| crystal | symmetry | theory | static refractive index n(0) | electronic dielectric constant | refractive index at 589 nm | long-wavelength birefringence | Δn at 589 nm | threshold energy for direct absorption of 1 per micrometer [eV] |
|---|---|---|---|---|---|---|---|---|
| Tl3Hg2Cl7 | I4/mmm, #139 | r²SCAN+rVV10 shifted to the HSE06 gap | 2.10 | 4.39 | 2.22 | 0.091 | 0.131 | 2.45 |